Compound  Symmetry  System  Theory  Remark  Result
BaScZn₂ intermetallic  P4/mmm, #123  -  GGA-PBEsol  -  heat of formation -0.18 eV/atom
niobium titanium vanadium oxide Nb₂TiVO₈  Imm2, #44  (010) surface plane, 10.0 Å slab  HSE  doubtful: it includes the strain energy of another functional's geometry  surface energy 0.72 J m-2
Mn2SbVO6  P21/c  -  r2SCAN+rVV10  not the ground state  maximum site-projected spin moment 4.356 Bohr magnetons
Ca6GeO8  Fm-3m  neutral O vacancy (6-fold site), 30-atom cell, from the pure elements  SevenNet-0 (machine-learned potential)  -  formation energy E_f 7.40 eV
Ge₄SiC  I-4m2, #119  Sb_Ge defect (next to 2 C and 2 Ge), site fraction 1/20  r²SCAN  -  unit-cell parameter a 3.754 Å; unit-cell parameter c 15.97 Å; mean dopant–neighbour distance over the 4 closest atoms 2.484 Å; atomic volume change ΔΩ/Ω_0 2.059 %
InSnI3  Cmcm  Se substituting for I (site 2 of 2), 1 in 18  LDA  doubtful: it includes the strain energy of another functional's geometry  substitutional energy 1.22 eV
YHBrI  P6₃mc, #186  free-standing 2D crystal, 1L  HSE06+D3  -  computed bandgap energy 4.42 eV
Ag2GeS3  Cmc21  -  GGA-PBEsol  -  computed energy gap between occupied and unoccupied states 0.413 eV
Al₂GaP₂Sb(010) surface  Cm, #8  8.0 Å slab  r2SCAN+SOC  -  ionization potential (IP) 5.54 eV
platinum silver fluoride PtAgF₄  Fmmm, #69  Rh_Pt defect, site fraction 1/4  HSE  doubtful: it relaxed to a cell whose proportions differ from the given one's by over 8%  electronic DOS in a window of about ±0.4 eV centered on the Fermi energy 0.010 states/eV per atom; total spin moment m_s of the cell 5 Bohr magnetons; maximum site-projected spin moment 1.394 Bohr magnetons
Sr₂Zn₂GeSn  P-6m2, #187  -  MACE-MPA-0 (machine-learned potential)  -  volume 26.9 Å^3/atom
Au₄InSn₂ intermetallic  Pbam, #55  -  MS-PBEl  -  electronic DOS in a window of about ±0.4 eV centered on the Fermi energy 0.343 states/eV per atom
HfTiNb2Co2Si4  Cm  -  BEEF-vdW  -  volume 14.5 Å^3/atom
Ga₂InP₂Sb  Cm, #8  P_In⁰ defect, supercell size: 36 atoms  HSE  -  computed largest energy gap near the Fermi level 0.474 eV; computed energy gap between occupied and unoccupied states 0.474 eV
vanadium hafnium tantalum carbide VHfTaC₃  I4mm, #107  (110) surface plane, 8.8 Å slab  r²SCAN  -  WF 3.54 eV
CoPt4Ni3Si4  Pm  -  HISS  -  electronic DOS in a window of about ±0.4 eV centered on the Fermi energy 0.164 states/eV per atom